With LDA, we obtain for As2S2Se (space group R-3m) a lowest optical phonon at the zone centre (negative if imaginary) of 48.29 cm⁻¹.
Calculations on Ta2NbC2N (space group Cm) with HISS yield a density of states within about 0.4 eV of the Fermi level of 0.460 states/eV per atom and an energy of mixing from Ta2NbN3 and Ta2NbC3 in the Amm2 structure of -9.204 meV/atom.
Calculations on Au2InO4 (space group I41/a) with r2SCAN yield a density of 11.00 g/cm³, a mean distance to the nearest neighbour of 2.097 Å, a lattice constant a of 5.846 Å, a lattice constant c of 10.12 Å and a mean distance from the Au site to its 4 nearest neighbours of 2.083 Å.
Calculations on SrCuGe<sub>3</sub> (space group I4mm) (in the unit cell of SrPtGe<sub>3</sub>) with SevenNet-0 (machine-learned potential) (remark: without LO-TO splitting) yield a highest zone-center phonon of 152 cm-1.